crystal, symmetry, system, functional, remark, result
Rb4PbBr6, R-3c, -, r2SCAN+rVV10, -, rubidium phonon band centre 67 cm⁻¹; lead phonon band centre 70 cm⁻¹; bromine phonon band centre 78 cm⁻¹
CaTa4O11, P6322, -, r2SCAN, -, "average linear thermal expansion coefficient at 300 K 4.4 ×10⁻⁶ K⁻¹; mean coefficient of linear thermal expansion from 300 to 1000 K 5.5 ×10⁻⁶ K⁻¹; α_L (full QHA, 300 K) 4.6 ×10⁻⁶ K⁻¹; mode-averaged Grüneisen parameter ⟨γ⟩ at T = 300 K 1.02; thermal pressure coefficient at 300 K 2.5 MPa/K; zero-point volume expansion 0.54 % of volume"
monoclinic BaYF5, C2/c, -, r2SCAN, -, ω_max 503 cm⁻¹; highest longitudinal-optic mode frequency at the Brillouin zone centre 503 cm⁻¹; mean phonon frequency 233 cm⁻¹; θ_D (from mean phonon frequency) 446 K; largest phonon band gap 0 cm⁻¹; energy of zero-point lattice vibrations 43.3 meV per atom
triclinic Y4Zr3O12, P1, -, r2SCAN, -, calculated E_g of the non-polar reference phase 3.79 eV
orthorhombic CsGdHgSe3, Cmcm, at 300 K, r2SCAN+rVV10, -, lattice thermal conductivity κ_L 1.0 W/(m·K); isotopically pure lattice thermal conductivity 1.0 W/(m·K); lattice thermal conductivity at a grain size of 100 nm 0.81 W/(m·K); lattice thermal diffusivity 0.80 mm²/s; C_V 1.29 MJ/(m³ K); heat-capacity-weighted anharmonic phonon linewidth as a percentage of frequency 2.8
monoclinic EuMoO4F, P21/c, at 300 K, r2SCAN, -, cubic anharmonic force as a percentage of the harmonic force at classical thermal displacements 15; percent 4-phonon contribution to τ⁻¹ of heat-carrying phonons 20; coherence contribution to lattice thermal conductivity in percent 15
TaCoSi, Pnma, -, r2SCAN+SOC, "The undoped crystal's own electrons and holes change the coefficient by 10 μV/K or more up to 10²¹ per cm³ at 300 K, up to 10²¹ at 600 K and up to 10²¹ at 900 K, and the second set's often at heavier doping and lower temperature too. Those values, of which some even have their sign reversed, hang on the overlap, and on giving electrons and holes the same relaxation time. HSE06 gives these bands no gap", "thermopower S (undoped, c direction, 300 K) 2 uV/K; thermopower S (undoped, c direction, 600 K) -4 uV/K; thermopower S (undoped, c direction, 900 K) -5 uV/K"
monoclinic Ba2Cu2O3, C2/m, -, r2SCAN, -, α_e 2.92; E_b (electron polaron) 99 meV; e⁻ polaron eff. mass 1.8 m_0; effective longitudinal optical phonon frequency 33 meV
ZrSnO4, I41/a, electrons, HSE06+SOC, -, (PF/τ)_max (300 K) 4.2 ×10¹⁰ W/(m K² s); (PF/τ)_max (600 K) 13 ×10¹⁰ W/(m K² s); (PF/τ)_max (900 K) 24 ×10¹⁰ W/(m K² s)
orthorhombic RuOF3, P212121, -, r2SCAN, -, c_v at 298 K 0.548 kJ/(kg K)
rhombohedral lithium hexafluoroarsenate(V), R-3, at 300 K, r2SCAN, -, phonon frequency below which 50% of the heat is carried 62 cm⁻¹; phonon frequency below which 90% of the heat is carried 118 cm⁻¹
BiCr3(BO3)4, R32, at 600 K, r2SCAN+U, -, lattice thermal conductivity κ_L 4.6 W/(m·K); isotopically pure lattice thermal conductivity 4.6 W/(m·K); lattice thermal conductivity at a grain size of 100 nm 3.8 W/(m·K); lattice thermal diffusivity 1.3 mm²/s; C_V 3.54 MJ/(m³ K); heat-capacity-weighted anharmonic phonon linewidth as a percentage of frequency 2.3
monoclinic CuTaO3, C2/m, at 300 K, r2SCAN, -, frequency at 50% cumulative lattice thermal conductivity for 100 nm grains 43 cm⁻¹; frequency at 90% cumulative lattice thermal conductivity for 100 nm grains 226 cm⁻¹
rhombohedral InP2S6, R3, at 300 K, r2SCAN+rVV10, "metallic, and in good metals electrons carry most of the heat; the lattice part leaves out scattering by electrons, so may be too high", lattice contribution to the thermal conductivity parallel to a 3.2 W/(m·K); κ_lat (b axis) 3.2 W/(m·K); lattice thermal conductivity along the c axis 0.95 W/(m·K)
spinel magnesium cobaltite, -, -, r2SCAN+U, -, average on-site force constant of Mg 219 N/m; average on-site force constant of Co 515 N/m; average on-site force constant of O 288 N/m
CaGeS2, Pmc21, at 600 K, r2SCAN, -, "v_median of heat carriers along the axis of smallest κ 1.8 km s⁻¹; median phonon lifetime (heat-carrying modes, minimum-κ direction) 1.5 ps"